DFT results

gaseous MoO2H(iPr-amd)⁻, doublet, anion of: (N,N'-diisopropylacetamidinato)hydridodioxomolybdenum; ωB97X-D3(BJ); Hirshfeld N_α − N_β for the terminal H on the central Mo: 0.02; Hirshfeld spin population on the N,N'-diisopropylacetamidinato ligand: 0.10